Calculated properties

According to CCSD(T)//ωB97X-D3(BJ), the gas-phase dissociation Mo(NMe2)2 → Mo(NMe2) + NMe2 (remark: not checked against measurements) has a D_0 of 3.36 eV. According to r2SCAN-D4//ωB97X-D3(BJ), the gas-phase dissociation Nb(iPr)F4 → NbF4 + iPr (remark: not checked against measurements) has a D_0 of 2.09 eV. At the B2GP-PLYP-D3(BJ)//ωB97X-D3(BJ) level, the gas-phase dissociation Y(OH)(OiPr)2 → Y(OiPr)2 + OH (remark: not checked against measurements) shows a D_0 of 5.21 eV. According to r2SCAN-D4//ωB97X-D3(BJ), the gas-phase dissociation Ti(NMe2)3(O2CH) → Ti(NMe2)2(O2CH) + NMe2 (remark: not checked against measurements) has a D_0 of 3.03 eV. According to ωB97M-V//ωB97X-D3(BJ), the gas-phase dissociation V(OH)(OEt)3 → V(OEt)3 + OH (remark: not checked against measurements) has a D_0 of 3.86 eV. According to B2GP-PLYP-D3(BJ)//ωB97X-D3(BJ), the gas-phase dissociation ScH(OiPr)2 → ScH(OiPr) + OiPr (remark: not checked against measurements) has a D_0 of 5.25 eV. At the ωB97M-V//ωB97X-D3(BJ) level, the gas-phase dissociation GaCl2(hmds) → GaCl(hmds) + Cl (hmds: bis(trimethylsilyl)amido) (remark: not checked against measurements) shows a D_0 of 4.32 eV. At the r2SCAN-D4//ωB97X-D3(BJ) level, the gas-phase dissociation WCl5(NHtBu) → WCl5 + NHtBu (remark: not checked against measurements) shows a D_0 of 2.25 eV.